DFT results

[r2SCAN+rVV10] AgLaC (C2/m, no. 12): density ρ = 6.46 g cm⁻³, signed distance to the hull of all other phases (positive above) = 138 meV per atom, E_coh = 5.21 eV/atom, density of states at the Fermi energy = 0.38 per eV per atom
[r2SCAN+rVV10] AlTl2TeI3 (P-1, no. 2): density ρ = 5.66 g cm⁻³, signed distance to the hull of all other phases (positive above) = 43 meV per atom, E_coh = 2.85 eV/atom